Calculated properties

Compound & System & Theory & Hirshfeld charge of the Ge atom (in the sixth atomic layer) [e] & Hirshfeld charge of the Ge atom (in the ninth atomic layer) [e] \\
\hline
clean Si(001)-2×1, calculated in a cell of four dimers & neutral Ge atom on Si's site, 1.18 nm² supercell & r2SCAN+rVV10 & -0.01 & -0.01 \\